First-principles data

[r2SCAN+rVV10] pseudomorphic Al overlayer on Hf(0001): biaxial misfit strain (positive if stretched) (against its own fcc (111)) = 12.9 %
[r2SCAN+rVV10//rev-vdW-DF2] reaction MoO2F2(g) + 3/2 Si2H6(g) → Mo(s) + SiF2(g) + 2 SiO(g) + 9/2 H2(g) (remark: this method missed its lab check, putting depositions too far uphill): electronic reaction energy = 2.70 eV, reaction free energy with each gas at 1 bar (200 °C) = -0.49 eV, reaction free energy with each gas at 1 bar (300 °C) = -1.10 eV, reaction free energy with each gas at 1 bar (400 °C) = -1.70 eV